First-principles data

AlAs [No. 216], uniaxial tension along [111] superimposed on a constant hydrostatic pressure of 8 GPa, other stress components relaxed, stress and strain relative to the hydrostatic state by r²SCAN => shortest Al-As distance (among the unstrained crystal's neighbours, at the highest stress) 2.41 Å, longest Al-As distance (among the unstrained crystal's neighbours, at the highest stress) 2.85 Å